## ZrBrCl, neutral V$_{Zr}$ in a sheet, periodic cell with 36 atoms
DFT-r2SCAN results
total spin moment per cell: 2 Bohr magnetons
largest local magnetic moment (spin contribution): 0.343 Bohr magnetons

## Cd$_3$ZnS$_4$ (R3m, no. 160), neutral V$_{Cd}$ (site 1 of 3), periodic cell with 32 atoms
DFT-HSE06 results
remark: doubtful
total spin moment per cell: 2 Bohr magnetons

## sodalite-type tetracalcium trialuminate, Fe$_{Al}$, 1 out of 12
rMS-RPBEl results
total spin moment per cell: 5 Bohr magnetons
largest local magnetic moment (spin contribution): 4.008 Bohr magnetons

## NaBiHf$_2$O$_6$ (C2/m, no. 12), vanadium atom occupying a hafnium lattice site, 1 out of 6
DFT-r2SCAN results
total spin moment per cell: 1 Bohr magnetons